DFT results

With r²SCAN + Boltzmann transport with a constant mean free path, we obtain for orthorhombic Al$_{3}$Zr$_{2}$ in Fdd2 (geometry optimized at the r²SCAN level, axis convention c < a < b) (remark: this method missed its lab check; so anisotropic that a polycrystal's value can lie far from the mean) an effective carrier density derived from the magnitude of the averaged Hall coefficient at 295 K of 1.34 ×10²² cm⁻³ and a μ$_{Hall}$/ℓ (T = 295 K, MFP ℓ in nm) of 2.36 cm2/V·s. Calculations on orthorhombic NiW$_{3}$B$_{3}$ in Cmcm (relaxed using the r2SCAN functional, a the shortest axis and c the longest) with HSE06 + Boltzmann transport with a constant mean free path (remark: the same calculation in r2SCAN missed its lab check) yield an effective carrier density derived from the magnitude of the averaged Hall coefficient at 295 K of 2.54 ×10²² cm⁻³ and a μ$_{Hall}$/ℓ (T = 295 K, MFP ℓ in nm) of 1.65 cm2/V·s. Calculations on LaNi2Si in R-3m (r2SCAN structure) with LAK + Boltzmann transport with a constant mean free path (remark: the same calculation in r2SCAN missed its lab check; so anisotropic that a polycrystal's value can lie far from the mean) yield an effective carrier density derived from the magnitude of the averaged Hall coefficient at 295 K of 2.29 ×10²² cm⁻³ and a μ$_{Hall}$/ℓ (T = 295 K, MFP ℓ in nm) of 2.31 cm2/V·s. With r²SCAN with spin–orbit coupling + Boltzmann transport with a constant mean free path, we obtain for monoclinic Ru$_{2}$La$_{5}$ in C2/c (crystal structure from r²SCAN, cell edges b, c, a in order of increasing length) (remark: the same calculation in r2SCAN missed its lab check) an effective carrier density derived from the magnitude of the averaged Hall coefficient at 295 K of 61.8 ×10²² cm⁻³ and a μ$_{Hall}$/ℓ (T = 295 K, MFP ℓ in nm) of 0.0324 cm2/V·s. Calculations on tetragonal AuZr$_{2}$ in I4/mmm (r2SCAN-relaxed structure) with r²SCAN + Boltzmann transport with a constant mean free path (remark: this method missed its lab check; the lattice has imaginary phonons at 295 K in one or more functionals) yield an effective carrier density derived from the magnitude of the averaged Hall coefficient at 295 K of 1.74 ×10²² cm⁻³ and a μ$_{Hall}$/ℓ (T = 295 K, MFP ℓ in nm) of 1.79 cm2/V·s. Calculations on hexagonal HgMg$_{3}$ in P6$_{3}$/mmc (r2SCAN-relaxed structure) with HSE06 + Boltzmann transport with a constant mean free path (remark: the same calculation in r2SCAN missed its lab check) yield an effective carrier density derived from the magnitude of the averaged Hall coefficient at 295 K of 1.19 ×10²² cm⁻³ and a μ$_{Hall}$/ℓ (T = 295 K, MFP ℓ in nm) of 2.64 cm2/V·s. Calculations on L12 In$_{3}$Y (r2SCAN-relaxed structure) with r²SCAN with spin–orbit coupling + Boltzmann transport with a constant mean free path (remark: the same calculation in r2SCAN missed its lab check) yield an effective carrier density derived from the magnitude of the averaged Hall coefficient at 295 K of 7.89 ×10²² cm⁻³ and a μ$_{Hall}$/ℓ (T = 295 K, MFP ℓ in nm) of 0.694 cm2/V·s. With HSE06 + Boltzmann transport with a constant mean free path, we obtain for cubic CaLi$_{2}$ in Fd$\bar{3}$m (r2SCAN-relaxed structure) (remark: the same calculation in r2SCAN missed its lab check) an effective carrier density derived from the magnitude of the averaged Hall coefficient at 295 K of 4.46 ×10²² cm⁻³ and a μ$_{Hall}$/ℓ (T = 295 K, MFP ℓ in nm) of 1.29 cm2/V·s. Calculations on BaZn5 in Cmcm (r2SCAN structure, axes c < b < a) with HSE06 + Boltzmann transport with a constant mean free path (remark: the same calculation in r2SCAN missed its lab check) yield an effective carrier density derived from the magnitude of the averaged Hall coefficient at 295 K of 1.58 ×10²² cm⁻³ and a μ$_{Hall}$/ℓ (T = 295 K, MFP ℓ in nm) of 2.05 cm2/V·s. Calculations on MnP-type SnPd (r2SCAN cell and atomic positions, with c > a > b) with HSE06 + Boltzmann transport with a constant mean free path (remark: the same calculation in r2SCAN missed its lab check) yield an effective carrier density derived from the magnitude of the averaged Hall coefficient at 295 K of 3.92 ×10²² cm⁻³ and a μ$_{Hall}$/ℓ (T = 295 K, MFP ℓ in nm) of 0.962 cm2/V·s. Calculations on D019 YAl$_{3}$ (r2SCAN-relaxed structure) with PBEsol + Boltzmann transport with a constant mean free path (remark: the same calculation in r2SCAN missed its lab check; so anisotropic that a polycrystal's value can lie far from the mean) yield an effective carrier density derived from the magnitude of the averaged Hall coefficient at 295 K of 4.12 ×10²² cm⁻³ and a μ$_{Hall}$/ℓ (T = 295 K, MFP ℓ in nm) of 0.841 cm2/V·s. Calculations on CaMgPd in Pnma (r2SCAN structure, axes b < a < c) with r²SCAN + Boltzmann transport with a constant mean free path (remark: this method missed its lab check; the bands' parts of the mean Hall coefficient nearly cancel, so unequal scattering could change even its sign) yield an effective carrier density derived from the magnitude of the averaged Hall coefficient at 295 K of 7.00 ×10²² cm⁻³ and a μ$_{Hall}$/ℓ (T = 295 K, MFP ℓ in nm) of 0.545 cm2/V·s. Calculations on 1T-Nb$_{2}$CS$_{2}$ (r2SCAN-relaxed structure) with r²SCAN with spin–orbit coupling + Boltzmann transport with a constant mean free path (remark: the same calculation in r2SCAN missed its lab check; without dispersion, so weakly bound layers or chains may lie too far apart; so anisotropic that a polycrystal's value can lie far from the mean; numerically unsure, as it hardly conducts in one direction) yield an effective carrier density derived from the magnitude of the averaged Hall coefficient at 295 K of 1.42 ×10²² cm⁻³. Calculations on tetragonal Cu$_{2}$As in P4/nmm (r2SCAN-relaxed structure) with LAK + Boltzmann transport with a constant mean free path (remark: the same calculation in r2SCAN missed its lab check) yield an effective carrier density derived from the magnitude of the averaged Hall coefficient at 295 K of 7.72 ×10²² cm⁻³ and a μ$_{Hall}$/ℓ (T = 295 K, MFP ℓ in nm) of 0.767 cm2/V·s. With r²SCAN + Boltzmann transport with a constant mean free path, we obtain for costibite (cobalt antimony sulfide) (relaxed using the r2SCAN functional, a the shortest axis and c the longest) (remark: this method missed its lab check; its Fermi surface is small, so slight doping could change this greatly; it has a gap, or nearly one, in some functional, so may be no metal; the bands' parts of the mean Hall coefficient nearly cancel, so unequal scattering could change even its sign) an effective carrier density derived from the magnitude of the averaged Hall coefficient at 295 K of 0.0899 ×10²² cm⁻³ and a μ$_{Hall}$/ℓ (T = 295 K, MFP ℓ in nm) of 1.30 cm2/V·s. Calculations on hexagonal SnRhHf in P$\bar{6}$2c (r2SCAN-relaxed structure) with HSE06 + Boltzmann transport with a constant mean free path (remark: the same calculation in r2SCAN missed its lab check; so anisotropic that a polycrystal's value can lie far from the mean) yield an effective carrier density derived from the magnitude of the averaged Hall coefficient at 295 K of 0.452 ×10²² cm⁻³ and a μ$_{Hall}$/ℓ (T = 295 K, MFP ℓ in nm) of 3.65 cm2/V·s. Calculations on 1T-nickel ditelluride in P$\bar{3}$m1 (r2SCAN-relaxed structure) with HSE06 + Boltzmann transport with a constant mean free path (remark: the same calculation in r2SCAN missed its lab check; without dispersion, so weakly bound layers or chains may lie too far apart) yield an effective carrier density derived from the magnitude of the averaged Hall coefficient at 295 K of 1.59 ×10²² cm⁻³ and a μ$_{Hall}$/ℓ (T = 295 K, MFP ℓ in nm) of 2.45 cm2/V·s. Calculations on LiNi2P2 in I4/mmm (r2SCAN structure) with PBEsol + Boltzmann transport with a constant mean free path (remark: the same calculation in r2SCAN missed its lab check) yield an effective carrier density derived from the magnitude of the averaged Hall coefficient at 295 K of 5.66 ×10²² cm⁻³ and a μ$_{Hall}$/ℓ (T = 295 K, MFP ℓ in nm) of 0.986 cm2/V·s. With PBEsol + Boltzmann transport with a constant mean free path, we obtain for YRh2Si2 in I4/mmm (r2SCAN structure) (remark: the same calculation in r2SCAN missed its lab check) an effective carrier density derived from the magnitude of the averaged Hall coefficient at 295 K of 2.01 ×10²² cm⁻³ and a μ$_{Hall}$/ℓ (T = 295 K, MFP ℓ in nm) of 2.04 cm2/V·s. With PBEsol + Boltzmann transport with a constant mean free path, we obtain for Ca2MgPd2 in Immm (r2SCAN structure, axes a < b < c) (remark: the same calculation in r2SCAN missed its lab check; the mean Hall coefficient's sign depends on the scattering that is assumed) an effective carrier density derived from the magnitude of the averaged Hall coefficient at 295 K of 6.92 ×10²² cm⁻³ and a μ$_{Hall}$/ℓ (T = 295 K, MFP ℓ in nm) of 0.620 cm2/V·s. With LAK + Boltzmann transport with a constant mean free path, we obtain for CaHg3 in P63/mmc (r2SCAN structure) (remark: the same calculation in r2SCAN missed its lab check) an effective carrier density derived from the magnitude of the averaged Hall coefficient at 295 K of 3.79 ×10²² cm⁻³ and a μ$_{Hall}$/ℓ (T = 295 K, MFP ℓ in nm) of 1.36 cm2/V·s. Calculations on cubic CdCoLa$_{4}$ in F$\bar{4}$3m (r2SCAN-relaxed structure) with r²SCAN + Boltzmann transport with a constant mean free path (remark: this method missed its lab check) yield an effective carrier density derived from the magnitude of the averaged Hall coefficient at 295 K of 0.513 ×10²² cm⁻³ and a μ$_{Hall}$/ℓ (T = 295 K, MFP ℓ in nm) of 2.75 cm2/V·s. Calculations on monoclinic Cu$_{8}$Rb$_{3}$Se$_{6}$ in C2/m (crystal structure from r²SCAN, cell edges b, c, a in order of increasing length) with HSE06 + Boltzmann transport with a constant mean free path (remark: the same calculation in r2SCAN missed its lab check; so anisotropic that a polycrystal's value can lie far from the mean; numerically unsure, as it hardly conducts in one direction) yield an effective carrier density derived from the magnitude of the averaged Hall coefficient at 295 K of 0.939 ×10²² cm⁻³. With r²SCAN + Boltzmann transport with a constant mean free path, we obtain for cubic RhSr$_{2}$ in Fm$\bar{3}$m (r2SCAN-relaxed structure) (remark: this method missed its lab check; the lattice has imaginary phonons at 295 K in one or more functionals) an effective carrier density derived from the magnitude of the averaged Hall coefficient at 295 K of 6.01 ×10²² cm⁻³ and a μ$_{Hall}$/ℓ (T = 295 K, MFP ℓ in nm) of 0.620 cm2/V·s. With HSE06 + Boltzmann transport with a constant mean free path, we obtain for Ca3Ga5 in Cmcm (r2SCAN structure, axes a < b < c) (remark: the same calculation in r2SCAN missed its lab check; so anisotropic that a polycrystal's value can lie far from the mean) an effective carrier density derived from the magnitude of the averaged Hall coefficient at 295 K of 1.31 ×10²² cm⁻³ and a μ$_{Hall}$/ℓ (T = 295 K, MFP ℓ in nm) of 1.48 cm2/V·s. Calculations on perovskite AlTi$_{3}$N (r2SCAN-relaxed structure) with r²SCAN + Boltzmann transport with a constant mean free path (remark: this method missed its lab check; the lattice has imaginary phonons at 295 K in one or more functionals) yield an effective carrier density derived from the magnitude of the averaged Hall coefficient at 295 K of 1.50 ×10²² cm⁻³ and a μ$_{Hall}$/ℓ (T = 295 K, MFP ℓ in nm) of 2.01 cm2/V·s. Calculations on rhombohedral Sn$_{4}$Li$_{5}$Na in R3m (r2SCAN-relaxed structure) with r²SCAN with spin–orbit coupling + Boltzmann transport with a constant mean free path (remark: the same calculation in r2SCAN missed its lab check) yield an effective carrier density derived from the magnitude of the averaged Hall coefficient at 295 K of 0.637 ×10²² cm⁻³ and a μ$_{Hall}$/ℓ (T = 295 K, MFP ℓ in nm) of 2.69 cm2/V·s. Calculations on orthorhombic Sn$_{2}$Rh in Cmce (crystal structure from r²SCAN, cell edges b, c, a in order of increasing length) with r²SCAN with spin–orbit coupling + Boltzmann transport with a constant mean free path (remark: the same calculation in r2SCAN missed its lab check; so anisotropic that a polycrystal's value can lie far from the mean) yield an effective carrier density derived from the magnitude of the averaged Hall coefficient at 295 K of 1.03 ×10²² cm⁻³ and a μ$_{Hall}$/ℓ (T = 295 K, MFP ℓ in nm) of 2.66 cm2/V·s. Calculations on rhombohedral Al$_{2}$Li$_{3}$ in R$\bar{3}$m (r2SCAN-relaxed structure) with PBEsol + Boltzmann transport with a constant mean free path (remark: the same calculation in r2SCAN missed its lab check) yield an effective carrier density derived from the magnitude of the averaged Hall coefficient at 295 K of 1.66 ×10²² cm⁻³ and a μ$_{Hall}$/ℓ (T = 295 K, MFP ℓ in nm) of 2.24 cm2/V·s. With r²SCAN + Boltzmann transport with a constant mean free path, we obtain for jacutingaite (Pt$_{2}$HgSe$_{3}$) (r2SCAN-relaxed structure) (remark: this method missed its lab check; the bands' parts of the mean Hall coefficient nearly cancel, so unequal scattering could change even its sign) an effective carrier density derived from the magnitude of the averaged Hall coefficient at 295 K of 0.287 ×10²² cm⁻³ and a μ$_{Hall}$/ℓ (T = 295 K, MFP ℓ in nm) of 2.62 cm2/V·s. With r²SCAN with spin–orbit coupling + Boltzmann transport with a constant mean free path, we obtain for rhombohedral Sn$_{2}$Au$_{7}$Cs$_{4}$ in R$\bar{3}$m (r2SCAN-relaxed structure) (remark: the same calculation in r2SCAN missed its lab check) an effective carrier density derived from the magnitude of the averaged Hall coefficient at 295 K of 0.461 ×10²² cm⁻³ and a μ$_{Hall}$/ℓ (T = 295 K, MFP ℓ in nm) of 2.54 cm2/V·s. With HSE06 + Boltzmann transport with a constant mean free path, we obtain for rhombohedral Be$_{17}$Nb$_{2}$ in R$\bar{3}$m (r2SCAN-relaxed structure) (remark: the same calculation in r2SCAN missed its lab check) an effective carrier density derived from the magnitude of the averaged Hall coefficient at 295 K of 2.08 ×10²² cm⁻³ and a μ$_{Hall}$/ℓ (T = 295 K, MFP ℓ in nm) of 1.97 cm2/V·s.